wurtzite-stannite Cu₂ZnSnS₄, zinc-on-copper antisite defect (Zn_Cu), in the growth regime where the defect forms most readily | r2SCAN with HSE06 band edges (remark: further charges may be stable) | formation energy for EF in the middle of the band gap 0.45 eV
(010) Ag1 As1 Rb2 S4 surface in P-1, Rb-terminated, with S beneath, from the bulk band edges | r2SCAN+rVV10 | ionization potential 4.14 eV
(11-1) Mg2 O4 Zr1 surface in C2/m, O-terminated, with O and Mg beneath, from the bulk band edges | r²SCAN | ionization potential 6.30 eV
LaI3 in Cmcm, (001) surface, ending in I over LaI | r2SCAN+rVV10 | directionally averaged tensile surface stress 0.5 N/m
perovskite BaZrS₃ in Pnma, praseodymium incorporated on the barium sublattice (Pr_Ba) | HSE06 (remark: 4f levels left out) | (+/0) charge transition level above the VBM 1.81 eV | (+/0) charge transition level below the CBM 0.00 eV
IrSn4 in P3121, (0001) surface, ending in 2 Sn over Sn | r²SCAN | WF 4.51 eV
Fe3PdN in Pm-3m, (110) surface, ending in half a plane of Fe over FePdN | r²SCAN | m_loc of the uppermost Fe sites 2.87 μ_B | m_loc of the uppermost Pd sites 0.44 μ_B
Ge3 Si1 Ti2 in Pmma, germanium diffusion via vacancies, path: the easiest | r2SCAN on a learned potential's paths | E_mig 0.12 eV
AgGaSiS4 in I-4, S vacancy | r2SCAN with HSE06 band edges | unpaired electron count at charge +2 0.00 | unpaired electron count at charge 0 0.00 | unpaired electron count at charge -1 1 | unpaired electron count at charge -2 0.00
Li4 Nb3 O12 Ta1 in R3, titanium incorporated on the tantalum sublattice (Ti_Ta) | r2SCAN with HSE06 band edges (remark: further charges may be stable) | emission FWHM at 300 K for electron capture in charge state 0 0.67 eV
Bi12TiO20 in I23, (100) surface, ending in 2 O over 4 Bi, from the bulk band edges | r²SCAN | ionization potential 5.64 eV
Ca1 Cl1 H1 O1 in P6₃mc, manganese incorporated on the calcium sublattice (Mn_Ca) | DD-RSH-CAM | (2+/+) charge transition level above the VBM 0.86 eV | (2+/+) charge transition level below the CBM 8.08 eV | (+/0) charge transition level above the VBM 2.32 eV | (+/0) charge transition level below the CBM 6.62 eV | (0/3-) charge transition level above the VBM 8.52 eV | (0/3-) charge transition level below the CBM 0.42 eV
AgCuAl2S4 in I-42m, neutral Ag vacancy, Ag-rich | r²SCAN | formation energy without structural relaxation 0.76 eV
(001) Al3 Au4 Mg1 Sr2 surface in P-4m2, Sr-terminated, with Al beneath | r²SCAN | WF 1.96 eV
BaAgAuBi2 in P21/m, (100) surface, ending in Au over Ba | r2SCAN+rVV10 | directionally averaged tensile surface stress 0.8 N/m
O5 Sn2 Zn1 in Cmcm | r2SCAN with HSE06 band edges | p-type doping limit above the VBM 1.47 eV | n-type doping limit (E_CBM − EF) -0.78 eV